Q: What does r²SCAN give for hexagonal Y₃InS₂ [#194]?
A: The phonon-limited resistivity at 300 K along the most conductive direction (r2SCAN) is 98.56 micro-ohm cm, the ρ_max/ρ_min over crystal directions in r2SCAN is 1.18, the phonon-limited resistivity at 77 K from the Ziman formula (r2SCAN) is 23.26 micro-ohm cm, the phonon-limited (1/ρ)(dρ/dT) at T = 300 K from r2SCAN is 0.347 % per K, the Drude relaxation time at 300 K (r2SCAN) is 5.5 fs and the r2SCAN plasma frequency is 2.84 eV.

Q: What does r²SCAN give for Sc3N2 [P-3m1]?
A: The phonon-limited resistivity at 300 K along the most conductive direction (r2SCAN) is 15.11 micro-ohm cm, the ρ_max/ρ_min over crystal directions in r2SCAN is 5.63, the phonon-limited electrical resistivity at 77 K from the Ziman formula is 0.88 micro-ohm cm, the phonon-limited (1/ρ)(dρ/dT) at T = 300 K from r2SCAN is 0.481 % per K, the Drude relaxation time at 300 K (r2SCAN) is 22.1 fs and the r2SCAN plasma frequency is 3.26 eV.

Q: What does r²SCAN give for orthorhombic Sc₃ZnAl₇Ge [#63]?
A: The phonon-limited resistivity at 300 K along the most conductive direction (r2SCAN) is 11.06 micro-ohm cm.

Task: estimate the r²SCAN result for tetragonal PdCu₂Te [#139].
Answer: phonon-limited resistivity at 300 K along the most conductive direction (r2SCAN) 29.35 micro-ohm cm, ρ_max/ρ_min over crystal directions in r2SCAN 3.78, phonon-limited resistivity at 77 K from the Ziman formula (r2SCAN) 8.24 micro-ohm cm, phonon-limited (1/ρ)(dρ/dT) at T = 300 K from r2SCAN 0.344 % per K, Drude relaxation time at 300 K (r2SCAN) 8.9 fs and r2SCAN plasma frequency 3.77 eV

Q: What does r²SCAN give for trigonal PaUTi [#164]?
A: The phonon-limited resistivity at 300 K along the most conductive direction (r2SCAN) is 36.59 micro-ohm cm, the ρ_max/ρ_min over crystal directions in r2SCAN is 1.16, the phonon-limited resistivity at 77 K from the Ziman formula (r2SCAN) is 6.64 micro-ohm cm, the phonon-limited (1/ρ)(dρ/dT) at T = 300 K from r2SCAN is 0.360 % per K, the Drude relaxation time at 300 K (r2SCAN) is 18.1 fs and the r2SCAN plasma frequency is 2.59 eV.

Q: What does r²SCAN give for tetragonal Zr₆N₅ [#123]?
A: The phonon-limited resistivity at 300 K along the most conductive direction (r2SCAN) is 50.16 micro-ohm cm, the ρ_max/ρ_min over crystal directions in r2SCAN is 1.25, the phonon-limited resistivity at 77 K from the Ziman formula (r2SCAN) is 5.97 micro-ohm cm, the phonon-limited (1/ρ)(dρ/dT) at T = 300 K from r2SCAN is 0.413 % per K, the Drude relaxation time at 300 K (r2SCAN) is 4.3 fs and the r2SCAN plasma frequency is 4.61 eV.

Task: estimate the r²SCAN result for cubic LiMg₂Ag [#225].
Answer: phonon-limited resistivity at 300 K along the most conductive direction (r2SCAN) 4.75 micro-ohm cm, ρ_max/ρ_min over crystal directions in r2SCAN 1.00, phonon-limited resistivity at 77 K from the Ziman formula (r2SCAN) 0.65 micro-ohm cm, temperature coefficient of the phonon-limited resistivity at 300 K 0.380 % per K, Drude relaxation time at 300 K (r2SCAN) 17.4 fs and r2SCAN plasma frequency 7.68 eV

Task: estimate the r²SCAN result for orthorhombic TaNb₅InSb [#25].
Answer: phonon-limited resistivity at 300 K along the most conductive direction (r2SCAN) 140.45 micro-ohm cm, ρ_max/ρ_min over crystal directions in r2SCAN 1.12, phonon-limited resistivity at 77 K from the Ziman formula (r2SCAN) 26.87 micro-ohm cm, phonon-limited (1/ρ)(dρ/dT) at T = 300 K from r2SCAN 0.353 % per K, Drude relaxation time at 300 K (r2SCAN) 2.9 fs and r2SCAN plasma frequency 3.35 eV

Q: What does r²SCAN give for cubic Laves phase CaAl₂?
A: The phonon-limited resistivity at 300 K along the most conductive direction (r2SCAN) is 10.12 micro-ohm cm, the ρ_max/ρ_min over crystal directions in r2SCAN is 1.00, the phonon-limited resistivity at 77 K from the Ziman formula (r2SCAN) is 0.99 micro-ohm cm, the phonon-limited (1/ρ)(dρ/dT) at T = 300 K from r2SCAN is 0.389 % per K, the Drude relaxation time at 300 K (r2SCAN) is 13.4 fs and the r2SCAN plasma frequency is 6.01 eV.

Q: What does r²SCAN give for hexagonal lanthanum disilicide [#191]?
A: The phonon-limited resistivity at 300 K along the most conductive direction (r2SCAN) is 25.17 micro-ohm cm, the ρ_max/ρ_min over crystal directions in r2SCAN is 2.57, the phonon-limited resistivity at 77 K from the Ziman formula (r2SCAN) is 4.84 micro-ohm cm, the phonon-limited (1/ρ)(dρ/dT) at T = 300 K from r2SCAN is 0.374 % per K, the Drude relaxation time at 300 K (r2SCAN) is 4.0 fs and the r2SCAN plasma frequency is 6.19 eV.

Q: What does r²SCAN give for trigonal K₂Na₅F [#164]?
A: The phonon-limited resistivity at 300 K along the most conductive direction (r2SCAN) is 4.53 micro-ohm cm, the ρ_max/ρ_min over crystal directions in r2SCAN is 32.15, the phonon-limited resistivity at 77 K from the Ziman formula (r2SCAN) is 1.35 micro-ohm cm, the phonon-limited (1/ρ)(dρ/dT) at T = 300 K from r2SCAN is 0.346 % per K, the Drude relaxation time at 300 K (r2SCAN) is 37.0 fs and the r2SCAN plasma frequency is 4.45 eV.

Q: What does r²SCAN give for tetragonal Sc₄HfN₅ [#87]?
A: The phonon-limited resistivity at 300 K along the most conductive direction (r2SCAN) is 10.72 micro-ohm cm, the ρ_max/ρ_min over crystal directions in r2SCAN is 1.04, the phonon-limited resistivity at 77 K from the Ziman formula (r2SCAN) is 0.39 micro-ohm cm, the phonon-limited (1/ρ)(dρ/dT) at T = 300 K from r2SCAN is 0.538 % per K, the electron momentum relaxation time at 300 K (Drude model) is 21.1 fs and the r2SCAN plasma frequency is 4.59 eV.